Cu3Au-type ZnPt3 (111), d_slab = 6.8 Å; PET-OMat-S (machine-learned potential); γ_surf: 1.41 J m⁻²
ordered Cd0.5Hg0.5Se0.5Te0.5 (11-20) (space group R3m), d_slab = 4.5 Å; PET-OMat-S (machine-learned potential); γ_surf: 0.11 J m⁻²
Cs2AgGaF6 (110) (space group Fm-3m), d_slab = 6.4 Å; CHGNet 0.3.0 (machine-learned potential); γ_surf: 0.21 J m⁻²
FeNiB2 (space group Amm2), (010) surface, 5.7 Å film; PET-OMat-S (machine-learned potential); γ_surf: 2.83 J m⁻²